{"formula": "HBr adsorbed on the bare (111) facet of Cu", "case": "coverage 1.14 per nm², reacted: split into Br (on Cu) and H (on Cu), 1 Br-H bond opened", "xc": "RPBE", "remark": "the same calculation in r2SCAN+rVV10 missed its lab check; other products may be lower", "adsorption energy with surface reaction, referenced to the gas-phase molecule (exothermic negative) [eV]": -1.09}
{"formula": "fluorinated m-HfO₂(1̄11) with 18.3 F/nm²", "case": "ligand transfer F* + Al(C2H5)3 → C2H5* + AlF(C2H5)2, which hands C2H5 to a top Hf atom (originally bonded to 5 F and 3 O), in-plane supercell area: 1.31 nm2", "xc": "r2SCAN+rVV10", "remark": "the starting site has a lower form; the surface is metastable, as it has a lower form", "ZPVE correction to the activation barrier from the adsorbed state [eV]": 0.02, "ZPE(TS) − ZPE(separated reactants) [eV]": 0.05, "ZPVE correction to the adsorption energy before reaction [eV]": 0.03, "change in zero-point energy from the separated reactants to the separated products [eV]": 0.02}
{"formula": "bixbyite In2O3", "sg": "Ia-3", "case": "Co on In's site, charge +1, spin 1/2, on the In site with 6 O at a mean 2.18 Å, about S6 symmetry, nucleus: O with 4 In at 2.12 to 2.24 Å, 4.06 Å from the atom with the most spin, mean of 6 alike", "xc": "PBEsol on HSE06 geometries", "a_iso(¹⁷O) [MHz]": -1.10, "anisotropic ¹⁷O hyperfine coupling constant b (A∥ = a + 2b) [MHz]": -1.76, "¹⁷O quadrupole coupling constant [MHz]": -1.44, "Voronoi spin population of the atom [electrons]": 0.010}
{"formula": "Al at the Cu(111)/TaN(0001) coincidence interface with Ta-terminated WC-type TaN", "case": "1 solute per 0.66 nm², 4:3 surface unit cell match, twist angle 30°, TaN strain -0.6% and -0.6%", "xc": "RPBE", "remark": "the same calculation in r2SCAN missed its lab check; an idealized interface, with no sites tried inside the TaN; the conductor would break within itself first", "change in ideal work of separation per segregant atom, Rice-Wang thermodynamic model, segregant on the TaN fracture surface (negative if embrittling) [eV]": 0.53}